| crystal | case | method | remark | result |
|---|---|---|---|---|
| aqueous cleavage of the Si-O bond of Si(CH3)3-OSi(OH)3 (a cluster model of a silylated oxide or low-k film) by HF with H3O⁺ | direct mechanism with no adduct intermediate, 3 additional explicit waters, preformed etchant complex at 1 mol/L | ωB97M-V/SMD//B3LYP-D4 | this method missed its lab check | contribution of the gas-phase electronic energy to Δ‡G at T = 25 °C -38.0 kJ/mol; solvation part of ΔG_act (continuum model, T = 25 °C) 60.4 kJ/mol; ZPE correction to the activation free energy at 25 °C 10.8 kJ/mol; ΔH‡_thermal (25 °C, excl. ZPE) -0.6 kJ/mol; entropic component of the activation free energy (−TΔS, 25 °C) 58.2 kJ/mol |
| single gas-phase pair of neutral Sc and Xe atoms | classical trajectories on the repulsive branch of the lowest potential curve found, at the stated c.m. energy | scalar-relativistic CCSD(T) | not checked against measurements | σ_m at 100 eV 5.18 Å²; σ_m at 300 eV 3.03 Å²; σ_m at 1000 eV 1.50 Å²; σ_m at 3000 eV 0.751 Å² |
| ZnO (P63mc) with Si on 2.08% of the Zn sites (8.8×10²⁰ cm⁻³) | periodic array of neutral dopants, at the undoped r2SCAN lattice, no spin-orbit coupling | DFT-r2SCAN | not checked against measurements | doping-induced valence band edge shift (aligned at the host cores) -0.023 eV; unfolded weight at the valence band edge E_v 85 %; Si character of the VBM 0.0 %; change in CBM energy due to doping, with the host atom cores as reference -0.089 eV; spectral weight retained by the conduction band edge 98 %; Si character of the CBM 0.7 % |
| am-Al2O3 with a surface OH concentration of 7.2 per nm² | C atom (bonded to 3 H and C) of intact adsorbed MeCHO, adsorption density 0.90 nm⁻² | HSE06 ΔSCF on r²SCAN+rVV10 geometries | one small patch, and a learned potential made the glass; the surface is metastable, as it has a lower form; at best metastable, as a reacted form is lower; less sure, as electrons probably drifted into a level that the hole pulls down | carbon 1s ionisation energy referred to the adsorbate-free surface's vacuum level after calibration against a single measured line 291.63 eV |
| α-cristobalite SiO2(101) slab bearing 4.9 single silanols (≡Si-OH) per square nanometer of surface | band of the C-C stretch of CH3 bonded to C (mixed with the rock of CH3 bonded to C; bend of CH bonded to two C and Ru; one mode per cell) at the reacting site after the step O-H* + Ru(EtCp)(dmpd) → O-Ru(EtCp)* + Hdmpd (dmpd = 2,4-dimethylpentadienyl), simulation cell of 1.6 nm² | DFT-PBEsol | the product may have lower forms | average length of the stretching bonds 1.522 Å |
| 8-formula-unit anatase TiO2 supercell with 1 Si substituted for Ti | Cm-symmetry film with -2% equibiaxial strain in the (101) plane | r²SCAN+rVV10 | not checked against measurements | average Ti bond length 1.930 Å; shortest Ti–ligand distance 1.880 Å; effective coordination number of Ti 5.9; maximum Ti displacement from the ideal position 0.16 Å; average Si bond length 1.789 Å; shortest Si–ligand distance 1.756 Å |
| gas-phase reaction Al(acac)Cl2 → Al(CH3C(O)CHC(CH2)O)Cl + HCl | acac: acetylacetonate | rev-vdW-DF2//PBE0-D3(BJ) | not checked against measurements | enthalpy change for the reaction at 298 K 284.1 kJ/mol |
| self-trapped holes (a peroxide at charge +2) in amorphous Ga2O3 | on atoms within a few Å of an O site at the top of the valence band, originally bonded to Ga at 1.78 Å, Ga at 1.78 Å | DFT-HSE06 | a learned potential made the glass; not checked against measurements, and a related check on crystals missed; a single hole may be bound too weakly; one site in one model | (2+/+) defect level below the bottom of the conduction band 2.20 eV; (+/0) defect level below the bottom of the conduction band 3.13 eV; (2+/+) defect level above the top of the valence band 1.47 eV; (+/0) defect level above the top of the valence band 0.54 eV |
| gaseous RhCl3 | at 10 Pa with 100 Pa N2 as the bath gas | unimolecular rate theory on PBE0-D3(BJ) | the same calculation in ωB97M-V missed its lab check on main-group rates; the vapour is mostly oligomers, which may decompose faster; faster routes may be missing; the fastest channel needs a change of spin, so may be far slower; a ground state's spin is unsure | upper bound on the total one-step unimolecular decomposition rate through monomers, as log10(k/s⁻¹), at 100 °C -20.4; upper bound on the total one-step unimolecular decomposition rate through monomers, as log10(k/s⁻¹), at 200 °C -12.3; upper bound on the total one-step unimolecular decomposition rate through monomers, as log10(k/s⁻¹), at 300 °C -7.2; upper bound on the total one-step unimolecular decomposition rate through monomers, as log10(k/s⁻¹), at 400 °C -3.6; temperature at which an upper bound on the total one-step unimolecular decomposition rate by way of monomers reaches 0.01 s⁻¹ 475 °C |
| pristine Co(0001) | O atom (in OH; bonded to H, and to 3 Co of the surface) of reacted MeSO3H (split into CH3O2S (on Co) and OH (on Co)), adsorption density 1.19 nm⁻² | r²SCAN ΔSCF on r²SCAN+rVV10 geometries | not checked against measurements; other products may be lower | core-level O 1s binding-energy shift (relative to O bonded to H and S in gaseous MeSO3H, after adding the adsorbate-free surface's work function) -3.67 eV; initial-state part of the O 1s shift (relative to O bonded to H and S in gaseous MeSO3H, after adding the adsorbate-free surface's work function) -0.09 eV; final-state (screening) part of the O 1s shift (relative to O bonded to H and S in gaseous MeSO3H, after adding the adsorbate-free surface's work function) -3.58 eV |
| amorphous indium gallium zinc oxide with an atomic ratio of In:Ga:Zn = 2:1:3 | Zn atom (bonded to 4 O; 3.55 Å from the defect) at an O vacancy (charge +2; the missing O was bonded to 2 In and 1 Zn; nearest metals Zn at 2.1 Å, In at 2.2 Å, In at 2.3 Å, In at 3.3 Å and Zn at 3.5 Å) | LAK on r²SCAN geometries | such values missed their lab check; a learned potential made the glass | ⁶⁷Zn quadrupole coupling constant (C_Q) 24.1 MHz |
| rutile-phase TiO2 containing 2 La in place of Ti and 1 vacant O site per 8 formula units | minimum-energy arrangement among those tried, (110) film, biaxial in-plane strain = -2%, P1, ideal rutile coordinate system with a ≤ b, monodomain, strain clamped, T = 0 K | DFT-PBEsol | the same calculation in r2SCAN+rVV10 missed its lab check; the rutile cell is probably only metastable; the rutile cell is partly reconstructed; for one orientation of the dopants; undoped rutile TiO2 comes out much too soft | secant permittivity along the film normal between ±1 MV/cm 13.9; polarisation response to a 1 MV/cm field normal to the film, in the less polarisable sense 1.13 μC/cm2; out-of-plane energy storage density at 1 MV/cm (stiffer polarity) 0.56 J/cm³ |
| a-InGaZnO4 at a low density of 5.53 g/cm³ | O atom (bonded to 2 In and 2 Ga; 2.86 Å from the defect) at an O vacancy holding two H (charge +2; as one H on metal and a hydroxyl; the missing O was bonded to 2 In and 1 Zn; nearest metals In at 2.1 Å, In at 2.1 Å, Zn at 2.6 Å, Zn at 3.6 Å and Zn at 3.6 Å) | LAK on r²SCAN geometries | such values missed their lab check; a learned potential made the glass; the sign means little, as η is near 1 | ¹⁷O C_Q 2.43 MHz |
| ZnO (wurtzite, P6_3mc) | (0001)-oriented film, +3% biaxial strain | DFT (LDA) | not checked against measurements | unit-cell dimension a 3.283 Å; c 4.984 Å |
| elementary step *EtCp + *O → *cyclo[C(CHCH3)CHCHCHCH] + *OH over Ru(10-11) | - | harmonic transition-state theory on RPBE//rev-vdW-DF2 | - | log10 of the forward rate constant in site⁻¹ s⁻¹ at 200 °C and unit coverages 0.8; log10 of the forward rate constant in site⁻¹ s⁻¹ at 300 °C and unit coverages 3.0; log10 of the forward rate constant in site⁻¹ s⁻¹ at 400 °C and unit coverages 4.5; log10 of the site-normalized backward rate constant in s⁻¹ at unit coverages, 300 °C 3.3 |
| initially bare Ge(100), with buckled dimers (p(2×2)), after adsorbing 6.3 HCl per nm² | 1.28 nm² cell | r²SCAN+rVV10 | a rebuilt layer, which a real surface needn't reach | mean QTAIM (Bader) atomic charge of added H bonded to 1 Ge -0.27 e; d(H-Ge), mean for added H bonded to 1 Ge 1.524 Å |